a-InGaZnO4 obtained at a quenching rate of 270 K ps⁻¹, In atom (with a share of the trapped electrons; neighbours O at 2.10, 2.14, 2.27, 2.28 and 2.35 Å; nearest metal Ga at 3.02 Å; 2.06 Å from the defect) at an O vacancy (charge 0; the missing O was bonded to 2 In and 1 Ga; nearest metals In at 1.7 Å, In at 2.1 Å, Ga at 2.4 Å, Ga at 3.1 Å and Ga at 3.4 Å) by r2SCAN ΔSCF (remark: not checked against measurements; a learned potential made the glass; the structure isn't a minimum in HSE06) -> core-level In 3d binding-energy shift (relative to its element's mean in the defect-free film) -0.21 eV
a-In2O3, In atom (neighbours O at 2.09, 2.13, 2.14, 2.16, 2.28 and 2.60 Å; nearest metal In at 3.23 Å), quenched, defect-free, sample ID 4 by r2SCAN ΔSCF (remark: not checked against measurements; a learned potential made the glass) -> core-level In 3d binding-energy shift (relative to its element's mean in the defect-free film) 0.13 eV